First-principles data

Within LDA, SnSiGe2O8 (space group C2/m) (C2/m ordered phase, 33% dissimilar pairs) (remark: doubtful: it includes the strain energy of another functional's geometry) is found to have a heat of formation of -2.21 eV/atom.
Cr4AlGeC2 (space group P-6m2) was studied in PET-OMat-S (machine-learned potential), where its heat of formation equals -0.16 eV/atom.
Sn2SiGe3 (space group Cm) was studied in r²SCAN, where its heat of formation equals 0.10 eV/atom.
6H-SiC (space group P63mc) was studied in LAK (remark: doubtful: it includes the strain energy of another functional's geometry), where its heat of formation equals -0.30 eV/atom. When SiC (P63mc) is measured, the formation enthalpy is -65.2 kJ/mol (6H, 298 K).
YSc2N3 (space group I4/mmm) was studied in GGA-PBE, where its heat of formation equals -1.79 eV/atom.
Lu2Ni2In (space group P4/mbm) was studied in GGA-PBE, where its heat of formation equals -0.54 eV/atom.
In2GaAsSb2 (space group P3m1) was studied in GGA-PBEsol, where its heat of formation equals -0.10 eV/atom.
Within PW91, GaAlSbBi (space group P3m1) is found to have a heat of formation of -0.07 eV/atom.